A 2D slab of HfSTe (two layers, parallel, Te over S) was studied in PBEsol, where its density of states within about 0.2 eV of the Fermi energy equals 0.232 states/eV per atom. Within LDA, a 2D slab of tantalum sulfide (TaS2) (two layers, turned 180°, S over S) is found to have a density of states within about 0.2 eV of the Fermi energy of 0.739 states/eV per atom and a bilayer E_bind per unit area of 0.183 J m-2. A 2D slab of tantalum selenide (TaSe2) (two layers, parallel, Se over a hollow) was studied in PBE, where its density of states within about 0.2 eV of the Fermi energy equals 0.783 states/eV per atom. Within rev-vdW-DF2, a 2D slab of niobium selenide (NbSe2) (two layers, turned 180°, Se over Se) is found to have a density of states within about 0.2 eV of the Fermi energy of 0.923 states/eV per atom and a bilayer E_bind per unit area of 0.274 J m-2. Within PBE+D3(BJ), a 2D slab of indium telluride (In2Te3) is found to have a density of states within about 0.2 eV of the Fermi energy of 0.392 states/eV per atom. Within PBE+D3(BJ), a 2D slab of ordered Zr0.5Ti0.5Br (two layers, parallel, Br over Br) is found to have a density of states within about 0.2 eV of the Fermi energy of 0.599 states/eV per atom and a bilayer E_bind per unit area of 0.294 J m-2. Within PBE+D3(BJ), a 2D slab of SeSnTe (two layers, turned 180°, Te over Te) is found to have a density of states within about 0.2 eV of the Fermi energy of 0.285 states/eV per atom and a bilayer E_bind per unit area of 0.432 J m-2. A 2D slab of S2SiTa2 (two layers, parallel, S over Si) was studied in PBE+D3(BJ), where its density of states within about 0.2 eV of the Fermi energy equals 0.343 states/eV per atom and its bilayer E_bind per unit area equals 0.560 J m-2. Within r²SCAN, a 2D slab of SSeTi (two layers, parallel, Se over S) is found to have a density of states within about 0.2 eV of the Fermi energy of 0.190 states/eV per atom. A 2D slab of Al2GeI2 (two layers, turned 180°, I over I) was studied in LDA (VWN), where its density of states within about 0.2 eV of the Fermi energy equals 0.219 states/eV per atom. A 2D slab of B2CTe (two layers, turned 180°, B over B) was studied in rev-vdW-DF2, where its density of states within about 0.2 eV of the Fermi energy equals 0.225 states/eV per atom and its bilayer E_bind per unit area equals 0.597 J m-2. A sheet of InBiPBr (two layers, turned 180°, Bi over Br) was studied in PBE+D3(BJ) (remark: doubtful), where its density of states within about 0.2 eV of the Fermi energy equals 0.214 states/eV per atom.